Simulation summary

compound	symmetry	case	functional	density of states within about 0.2 eV of the Fermi level [states/eV per atom]
Ga2Al3O8	C2/m, No. 12	(100) surface, slab thickness = 4.5 Å	PBEsol	0.727